Simulation summary

Compound	Symmetry	System	Theory	Remark	Result
elpasolite BiNaCs<sub>2</sub>F<sub>6</sub>	Fm-3m	-	DFT-r2SCAN	-	ΔE<sub>f</sub> -2.9 eV/atom
NbMoZn4Ga2	P4/mmm	-	DFT-r2SCAN	the magnetic order is undecided	largest atomic magnetic moment 0.56 μ_B; magnetisation μ<sub>0M</sub> 0.06 T; modulus of the electron spin polarization P(E<sub>F</sub>) 55 %; FM stabilisation energy against the most favourable competing order 1.1 meV per magnetic atom
AgCdZn2	Cmcm	start: r²SCAN	G₀W₀@r²SCAN	-	G0W0 electron lifetime at 2 eV 21.1 fs; mean free path for inelastic scattering of 2 eV electrons at the G0W0 level 26.9 nm; quasihole lifetime at 2 eV from one-shot GW 14.0 fs; G0W0 hole inelastic mean free path at 2 eV 17.1 nm; mean free path for inelastic scattering of 5 eV electrons at the G0W0 level 4.4 nm
monoclinic PdMgS<sub>2</sub>	C2/m	gap: HSE06, wavelength: 193, period: 100, width: 30, height: 150	r²SCAN with the gap of HSE06, with independent particles	-	refractive index n of the film at 193 nm 2.14; thin-film extinction coefficient (k) at λ = 193 nm 1.46